DFT results

* aqueous Si–N hydrolysis (cluster: Si(CH₃)₃-NHSiH₃, model for: SiCN, reagent: H2O, assisting species: H₃PO₄), explicit solvation by 3 further H2O, 1 mol dm⁻³ etchant, associative mechanism as an alternative to the lowest route found: ωB97M-V/SMD//B3LYP-D4 (remark: this method missed its lab check; ωB97M-V's Si-N barriers are far below those from measured etch rates) ΔG‡(25 °C, largest rise from reactants or any earlier minimum) 49.7 kJ mol⁻¹
* Si–N bond cleavage in Si(NHSiH₃)₂(OH)-NHSiH₃ (silicon nitride cluster model) via acid hydrolysis with aqueous H₃O⁺, 3 additional explicit water molecules, 1 M etchant, associative mechanism: DLPNO-CCSD(T)/CBS//B3LYP-D4 plus ωB97M-V/SMD solvation (remark: this method missed its lab check; ωB97M-V's Si-N barriers are far below those from measured etch rates) ΔG‡(25 °C, largest rise from reactants or any earlier minimum) 49.5 kJ mol⁻¹, log₁₀(k_TST/s⁻¹) per bond (25 °C, [etchant] = 1 M) 4.1